Computed values

crystal & symmetry & system & method & remark & result \\
\hline
Hf2CrSi2 & P4/mbm & W substituting for Cr, 1 in 6 & WC & - & electronic density of states near the Fermi level (within about 0.4 eV) 0.519 states/eV per atom \\
In₂S₂Se & #15 & - & HSE06 & - & calculated E_gap 0.88 eV \\
CuAg₃Ge₂S₆ & #1 & - & r2SCAN & - & excess enthalpy over a mechanical mixture of Imm2 Cu₂GeS₃ and Imm2 Ag₂GeS₃ 6.591 meV per atom \\
TaCo2 & Fd-3m & Mo substituting for Ta, 1 in 8 & PBEsol & - & lattice constant a 6.630 angstrom; ⟨dNN⟩ (dopant site, 16-fold coordination) 2.763 angstrom; volumetric strain based on volume per atom -0.606 % \\
Ti₄TaRu₅(110) surface & #123 & 8.7 Å thin film & r2SCAN+SOC & - & surface energy 2.66 J/m^2 \\
BaPd₂Cu₃ & #191 & Baᵢ (q = 0), 36-atom cell, μi = μi(pure element) & HSE06 & doubtful: it includes the strain energy of another functional's geometry & formation energy E_f 2.56 eV \\
L1₂-ordered Pt₃Ag & - & Fe_Pt, 1 out of 24 & PBEsol & - & energy of substitution -0.01 eV \\
ordered Hf₀.₂Ti₀.₈C & #166 & Va_C (q = 0) (site 1 of 3), 40-atom cell, μi = μi(pure element) & r2SCAN+SOC & doubtful: it includes the strain energy of another functional's geometry & formation energy E_f 1.35 eV \\
Cs₂NaAsBr₆ & #225 & Naᵢ (q = 0), 30-atom cell, μi = μi(pure element) & PBEsol & - & formation energy E_f -0.13 eV \\
1T-vanadium dibromide & - & two-dimensional (2D) nanosheet, 1-layer & MS0 & not the ground state & E_vac − E_VBM 5.32 eV \\
Ti3Ni3GeSi2 & P-62m & (10-10) surface, 10.5 Å film & r2SCAN & - & vacuum work function 3.60 eV \\
SrCa₂Mg₃O₆ & #12 & - & HSE06 & - & crystal density 3.800 g cm⁻³; average nearest-neighbor distance ⟨dNN⟩ 2.136 angstrom; lattice constant a 5.629 angstrom; b-axis length 9.907 angstrom; c-axis length 5.522 angstrom; angle between the a and c axes of the conventional cell 107.2 ° \\
MgAl2O4 spinel & Fd-3m & Cu substituting for Mg, 1 in 8 & PBEsol & - & calculated widest band gap in the vicinity of the Fermi level 3.784 eV; calculated energy gap between occupied and unoccupied states 0.000 eV \\
MgLa₃Al₂(110) surface & #123 & 7.9 Å thin film & r2SCAN+SOC & - & electronic density of states near the Fermi level (within about 0.2 eV) 1.054 states/eV per atom \\
InGa₅Te₃Se₃ & #8 & - & PET-OMAD-S+D3(BJ) (machine-learned potential) & - & cell volume per atom 25.8 Å³/atom \\
Cr₂Ta₂C₃(001) surface & #12 & 9.7 Å thin film & PBEsol+SOC & - & magnetization M 0.15 μB/atom \\
Fe₅Co₄Ni(110) surface & #83 & 8.8 Å thin film & HSEsol & - & calculated E_gap 0.00 eV \\
Li₉BiSb₂(001) surface & #71 & 20.8 Å thin film & PET-MAD-S 1.6 (machine-learned potential) & - & surface energy 0.59 J/m^2 \\
ordered HfTa₀.₅Nb₀.₅N & #99 & - & optB88-vdW & - & electronic density of states near the Fermi level (within about 0.4 eV) 0.476 states/eV per atom \\
CdSiN2 & Pna21 & (010) surface, 6.7 Å film & r2SCAN & - & surface energy 1.89 J/m^2 \\
Hf₅N₄(100) surface & #87 & 7.1 Å thin film & BLYP & - & calculated E_gap 0.00 eV \\
Ti5Ga11 & P4mm & - & r2SCAN & - & ΔHf -0.43 eV/atom \\
Ag3Al & P-6m2 & (11-20) surface, 8.7 Å film & r2SCAN+SOC & doubtful & vacuum work function 4.28 eV \\
TaNb2VN4 & Pmm2 & Ti substituting for Ta, 1 in 4 & r2SCAN & - & energy of substitution -0.52 eV \\
SrSn₂Te₃ & #71 & - & MACE-MPA-0 (machine-learned potential) & - & cell volume per atom 34.9 Å³/atom \\
MgAuAg3 & Cmcm & (110) surface, 7.9 Å film & r2SCAN+SOC & - & electronic density of states near the Fermi level (within about 0.2 eV) 0.295 states/eV per atom \\
Sr₃Al₂MoO₉ & #164 & Va_O (q = 0) (next to 1 Al and 1 Mo), 45-atom supercell & r2SCAN & doubtful & largest on-site spin moment 0.476 Bohr magnetons \\
ordered CdPtSi₀.₇₅Ge₀.₂₅ & #6 & - & r2SCAN & - & mean bond length at the Si site for 4-fold coordination 2.500 angstrom; mean bond length at the Ge site for 4-fold coordination 2.602 angstrom \\
TlAuI₆ & #12 & - & MACE-MPA-0 (machine-learned potential) & - & bulk modulus B0 7 GPa \\
Cs₂GeBr₅I & #107 & - & AM05 & - & orientationally averaged effective hole mass (harmonic average) 0.967 m₀ \\
CsCaHClF & #47 & - & PBEsol & - & G_VRH 18.62 GPa; E_Hill 46.71 GPa; Hill-averaged Poisson ratio 0.255; polycrystalline longitudinal sound velocity 4.172 km s⁻¹; vt (polycrystal) 2.394 km s⁻¹; Debye temperature derived from elastic moduli 277.0 K \\
In₂Ga₃P₃S₃ & #25 & - & r2SCAN & - & effective mass of electrons 0.18 m₀ \\